Task: estimate the PET-OMat-S (machine-learned potential) result for ordered CoSi$_{0.25}$Ge$_{0.75}$ (Cm).
Answer: Hill shear modulus 81.38 GPa, E$_{VRH}$ 208.3 GPa, ω$_{max}$(Γ) of the simulation cell 355.0 cm^-1, mixing enthalpy with respect to C2/m CoGe and C2/m CoSi 20.85 meV/atom, Hill-averaged Poisson ratio 0.280 and aggregate compressional wave velocity V$_{P}$ 5.875 km/s

Task: estimate the MACE-MPA-0 (machine-learned potential) result for Pb$_{2}$SiGeO$_{6}$ (Fm$\bar{3}$m).
Answer: Hill shear modulus 79.40 GPa, E$_{VRH}$ 205.7 GPa, ω$_{max}$(Γ) of the simulation cell 672.2 cm^-1, mixing enthalpy with respect to Pm$\bar{3}$m PbSiO$_{3}$ and Pm$\bar{3}$m PbGeO$_{3}$ -5.454 meV/atom, Hill-averaged Poisson ratio 0.295 and aggregate compressional wave velocity V$_{P}$ 5.543 km/s

Q: What does DFT (PBEsol) give for Cu$_{3}$InO$_{2}$ (Cmce)?
A: The Hill shear modulus is 6.46 GPa, the E$_{VRH}$ is 18.68 GPa, the Hill-averaged Poisson ratio is 0.446, the aggregate compressional wave velocity V$_{P}$ is 3.315 km/s, the transverse sound velocity v$_{t}$ of the polycrystalline aggregate is 1.036 km/s and the Debye temperature from elastic constants is 140.8 K.

Q: What does DFT (r2SCAN) give for YbHCl (P4/nmm)?
A: The Hill shear modulus is 31.72 GPa, the E$_{VRH}$ is 78.38 GPa, the C$_{11}$ is 105.7 GPa, the C$_{12}$ is 29.55 GPa, the C$_{13}$ is 37.79 GPa and the C$_{33}$ is 49.86 GPa.